Simulation summary

crystal; space group; method; mean bond length at the Mo site for 8-fold coordination [Å]; mean bond length at the W site for 8-fold coordination [Å]
monoclinic molybdenum tungsten antimonide MoWSb3; Cm; DFT (r2SCAN); 2.806; 2.805